First-principles data

With DFT (PBEsol), we obtain for zinc blende AlN with Sr on 16.7% of the cation sites and Zr on 16.7% of the cation sites (stress-free, one quasi-random Al32Sr8Zr8N48 cell) (remark: not checked against measurements) a cell length a of 4.649 Å.